1. trigonal O₂Ti [#154]: MACE-MPA-0 (machine-learned potential) modulus of rigidity (Hill average) 15.78 GPa, Hill Young's modulus EH 41.04 GPa, c11 56.99 GPa, c12 21.23 GPa, c13 23.35 GPa, c33 58.23 GPa; vs measured: O2Ti (rutile, P42/mnm): shear modulus 115 GPa, Young's modulus 293 GPa